{"compound": "MoPt2Au2", "space_group": "#164", "system": "+2% uniaxial strain along [1-100]", "method": "vdW-DF3-opt1", "volume [Å³ per atom]": 16.1}
{"compound": "CdGaAlSSe3", "space_group": "#1", "system": "+1% biaxial strain in the (001) plane", "method": "HSE06", "theoretical smallest direct gap [eV]": 2.895, "energy relative to the unstrained cell [meV/atom]": 0.693, "mean in-plane stress, positive in tension [GPa]": 0.430}